Relaxed structures from a DFT study of As on Al's site in ScAl7N8 (Cm)

They can include metastable forms and reference structures, such as a clean host or a free molecule. Learned potentials proposed many of the starting structures, and made any amorphous part.

A periodic cell (Al27AsN32Sc4, charge +1, atomic moments summing to 0.8 μB), relaxed in r2SCAN with forces of up to 0.32 eV/Å left:
64
Lattice="-5.0116 6.3218 5.4805 5.0116 6.3218 -5.4805 -5.0257 6.3218 -5.484" pbc="T T T"
Al 0.029 11.043 -8.189
N -0.638 9.48 -7.397
Al -2.524 9.485 -7.322
Al -2.451 12.643 -7.313
N -0.537 12.644 -7.307
Al -2.523 15.804 -7.324
N 2.31 6.322 -5.454
Sc 4.906 6.321 -5.48
Al -4.984 9.506 -5.466
N -3.042 9.497 -5.472
Sc -0.014 9.483 -5.473
N 2.057 9.476 -5.477
N -2.959 12.644 -5.489
Al -4.981 15.784 -5.464
N -3.038 15.793 -5.471
As 0.008 6.327 -5.45
N -0.672 7.786 -4.481
Al -2.585 7.889 -4.537
N -5.547 8.037 -4.473
Al 2.62 7.959 -4.51
N -5.616 10.98 -4.495
Al -2.476 11.083 -4.541
N -0.594 11.15 -4.504
Al -2.475 14.204 -4.542
N -5.615 14.31 -4.494
N -5.547 17.251 -4.471
N -3.082 4.725 -2.706
Al 0.028 4.766 -2.709
N 1.93 4.754 -2.736
Al -4.982 7.924 -2.709
N -3.083 7.92 -2.706
Al 0.027 7.881 -2.706
N 1.93 7.889 -2.735
Al -4.996 11.022 -2.747
N -3.091 11.061 -2.72
Al 0.035 11.071 -2.749
N -3.092 14.228 -2.722
Al -4.996 14.267 -2.746
N -0.582 12.645 -1.982
N -0.629 6.323 -1.938
N -5.649 9.486 -1.917
Al -2.452 12.645 -1.879
Al -2.446 3.155 -1.823
N -0.53 3.166 -1.835
Al -2.515 6.323 -1.835
Al -2.445 9.489 -1.822
N -0.528 9.481 -1.832
Al -7.566 12.645 -1.834
N -5.634 12.643 -1.847
Al -4.991 6.323 0.023
N -3.038 6.323 0.017
Sc -0.004 6.322 0.002
Sc -5.027 9.483 0.007
N -2.956 9.491 0.003
N -8.037 12.645 -0.007
Al -2.471 4.732 0.942
Al -2.471 7.914 0.941
Al -7.593 11.08 0.943
N -5.605 7.818 0.976
Al -2.392 11.007 0.97
N -5.676 11.186 0.992
N -3.08 4.74 2.748
Al -4.977 7.897 2.73
N -3.08 7.906 2.747
